First-principles data

| Compound | Space group | Case | expt. | Theory | Remark | Result |
|---|---|---|---|---|---|---|
| Li4Au2SiSn | R3m | - | - | MACE-MPA-0 (machine-learned potential) | - | C44 28.51 GPa |
| MgZnSi2O6 | R3 | - | - | MACE-MPA-0+D3(BJ) (machine-learned potential) | - | C44 66.65 GPa; νH 0.284; polycrystalline longitudinal elastic wave velocity vl 8.580 km/s; isotropic aggregate VS 4.713 km/s; Debye characteristic temperature from elastic data 752.9 K |
| MnFePt6 | P4/mmm | - | - | PET-OMat-S (machine-learned potential) | - | C44 101.3 GPa; νH 0.326; polycrystalline longitudinal elastic wave velocity vl 4.108 km/s; isotropic aggregate VS 2.088 km/s; Debye characteristic temperature from elastic data 282.3 K |
| Hg2STe | P3m1 | - | - | PBEsol | doubtful | C44 10.64 GPa; νH 0.376; polycrystalline longitudinal elastic wave velocity vl 2.885 km/s; isotropic aggregate VS 1.286 km/s; Debye characteristic temperature from elastic data 139.1 K |
| Cd3SSeTe | P3m1 | - | - | PET-OMat-S (machine-learned potential) | - | C44 13.32 GPa; νH 0.341; polycrystalline longitudinal elastic wave velocity vl 3.461 km/s; isotropic aggregate VS 1.698 km/s; Debye characteristic temperature from elastic data 181.5 K |
| BiAuPdSn | P3m1 | - | - | PET-MAD-S 1.6 (machine-learned potential) | - | C44 16.70 GPa; νH 0.415; polycrystalline longitudinal elastic wave velocity vl 2.894 km/s; isotropic aggregate VS 1.105 km/s; Debye characteristic temperature from elastic data 131.3 K |
| rutile GeO2 | P42/mnm | at 8 GPa | GeO2 (rutile structure, P42/mnm) at ambient pressure: C44 = 161.5 GPa (298 K) | MACE-MPA-0+D3(BJ) (machine-learned potential) | - | C44 155.7 GPa |
| BSbO4 | I-4 | - | - | SevenNet-0+D3(BJ) (machine-learned potential) | - | C44 25.83 GPa; νH 0.248; polycrystalline longitudinal elastic wave velocity vl 3.917 km/s; isotropic aggregate VS 2.267 km/s; Debye characteristic temperature from elastic data 315.6 K |
| Na2TaNbO6 | R-3 | - | - | MACE-MPA-0 (machine-learned potential) | - | C44 24.39 GPa; νH 0.326; polycrystalline longitudinal elastic wave velocity vl 6.025 km/s; isotropic aggregate VS 3.059 km/s; Debye characteristic temperature from elastic data 442.1 K |
| Mg4GeSiO8 | I-4 | - | - | rigid-ion Morse (force field) | - | C44 60.51 GPa |
| Ba3ZrSn2O9 | P4/mmm | - | - | rigid-ion Morse (force field) | - | C44 91.97 GPa; νH 0.251; polycrystalline longitudinal elastic wave velocity vl 6.534 km/s; isotropic aggregate VS 3.767 km/s; Debye characteristic temperature from elastic data 512.9 K |
| MgHg5S3Se3 | P3m1 | - | - | SevenNet-0 (machine-learned potential) | - | C44 9.35 GPa |